DFT (PBEsol) predicts that NaCu4SeS3 (space group P3m1) (remark: doubtful: the cell and its end members may not have kept one structure) has a mixing energy relative to NaCu₄S₄ and NaCu₄Se₄ in the P-3m1 structure of -4.986 meV/atom.